Simulation summary

With LC-ωPBE-D3(BJ)/SMD//B3LYP-D4 with no outer waters, we obtain for the aqueous conversion of [Ge(C2H2O3)(OH)2(H2O)] (trigonal bipyramidal, singlet, ligand bound by 1 alcohol O and 1 carboxyl O) to [Ge(C2H3O3)(OH)3(H2O)] (trigonal bipyramidal, singlet, ligand bound by 1 carboxyl O, protonated at alcohol O) (balanced by liquid water; ligand, in any protonation state: glycolate) (remark: not checked against measurements) a standard Gibbs energy change at 25 °C of 27.1 kJ/mol. With PBE0-D3(BJ)/SMD//B3LYP-D4 with no outer waters, we obtain for the aqueous conversion of [VOCl2(OH)(H2O)]⁻ (distorted trigonal bipyramidal, doublet) to [VOCl2(OH)(H2O)2]⁻ (octahedral, doublet) (balanced by liquid water) (remark: not checked against measurements) a standard Gibbs energy change at 25 °C of 18.3 kJ/mol. With ωB97M-V/SMD//B3LYP-D4 with no outer waters, we obtain for the aqueous conversion of [Ce(C2O4)(H2O)6]²⁺ (square antiprismatic, singlet, ligand bound by 2 carboxyl O) to [Ce(C2HO4)(OH)(H2O)6]²⁺ (tricapped trigonal prismatic, singlet, ligand bound by 2 carboxyl O, protonated at carboxyl O) (balanced by liquid water; ligand, in any protonation state: oxalate) (remark: not checked against measurements) a standard Gibbs energy change at 25 °C of 16.7 kJ/mol. Calculations on the aqueous conversion of [CdF3(H2O)2]⁻ (distorted trigonal bipyramidal, singlet) to [CdF3(H2O)]⁻ (tetrahedral, singlet) (balanced by liquid water) with PBE0-D3(BJ)/SMD//B3LYP-D4 with no outer waters (remark: not checked against measurements) yield a standard Gibbs energy change at 25 °C of -3.4 kJ/mol. Calculations on the aqueous conversion of [Hf(O2)(OH)3(H2O)2]⁻ (distorted pentagonal bipyramidal, singlet, ligand bound by 2 O) to [Hf(HO2)(OH)4(H2O)]⁻ (octahedral, singlet, ligand bound by 1 O, protonated at O) (balanced by liquid water; ligand, in any protonation state: peroxide) with r2SCAN-D4/SMD//B3LYP-D4 with no outer waters (remark: not checked against measurements) yield a standard Gibbs energy change at 25 °C of 9.7 kJ/mol. With ωB97M-V/SMD//B3LYP-D4 with 12 explicit outer waters and a learned potential's vibrations, we obtain for the aqueous conversion of [Fe(C2H7NO)(H2O)4]²⁺ (octahedral, quintet, ligand bound by 1 alcohol OH and 1 amine N, protonated at coordinated alcohol O) to [Fe(C2H7NO)(H2O)5]²⁺ (octahedral, quintet, ligand bound by 1 amine N, protonated at alcohol O) (balanced by liquid water; ligand, in any protonation state: ethanolamine) (remark: not checked against measurements; unsure by about 10 kJ/mol) a standard Gibbs energy change at 25 °C of 12.0 kJ/mol. With r2SCAN-D4/SMD//B3LYP-D4 with no outer waters, we obtain for the aqueous conversion of [MoO2(C6H6O7)(OH)]⁻ (distorted octahedral, singlet, ligand bound by 1 alcohol O and 2 carboxyl O, protonated at carboxyl O ×2) to [MoO2(C6H6O7)(OH)(H2O)]⁻ (octahedral, singlet, ligand bound by 1 alcohol O and 1 carboxyl O, protonated at carboxyl O ×2) (balanced by liquid water; ligand, in any protonation state: citrate) (remark: not checked against measurements) a standard Gibbs energy change at 25 °C of 8.7 kJ/mol. With PBE0-D3(BJ)/SMD//B3LYP-D4 with no outer waters, we obtain for the aqueous conversion of [Co(C3H2O4)(H2O)4] (octahedral, quartet, ligand bound by 2 carboxyl O) to [Co(C3H2O4)(H2O)5] (octahedral, quartet, ligand bound by 1 carboxyl O) (balanced by liquid water; ligand, in any protonation state: malonate) (remark: not checked against measurements) a standard Gibbs energy change at 25 °C of 20.6 kJ/mol.